Computed values

Ca2HgO3 (No. 164) | HSE06 | volume: 14.0 Å³/atom
InCr4NiSe8 (F-43m) | PBEsol+SOC (remark: doubtful) | average DOS within approximately ±0.4 eV of the Fermi level: 0.414 states/eV per atom | largest on-site spin moment: 2.870 Bohr magnetons | largest magnitude of the atomic orbital moment μ_L: 0.058 Bohr magnetons
GaAlNP (Pmn21) | rev-vdW-DF2 | reflectivity at 589 nm: 30.02 % | real part of the complex refractive index at 589 nm: 3.390 | extinction coefficient κ (λ = 589 nm): 0.322 | real part of the complex refractive index at 193 nm: 2.095 | extinction coefficient κ (λ = 193 nm): 2.366
6H-carborundum (No. 186), started as P63mc | r2SCAN | cell parameter a: 3.078 Å | c-axis lattice parameter: 15.11 Å | density: 3.222 g cm⁻³ | average nearest-neighbor distance ⟨d_NN⟩: 1.885 Å | min. NN distance for Si: 1.884 Å; vs lab value: a = 3.081, c = 15.079 Å (6H, 300 K), density 3.211 g/cm³ (6H, 300 K)
Lu2Si2Se7 (No. 12) | PBEsol | Debye temperature from elastic constants: 216.2 K
SrSnSe3 (Pm-3m) | r2SCAN-L | average DOS within approximately ±0.2 eV of the Fermi level: 0.521 states/eV per atom
MgCrF5 (No. 15), spins 90° spiral | WC | calculated energy gap: 1.60 eV
KAg2PCl6 (No. 146), +3% biaxial strain in the (0001) plane, other dimensions held | r2SCAN (remark: doubtful) | direction-averaged hole mass m_h (harmonic mean): 2.336 m0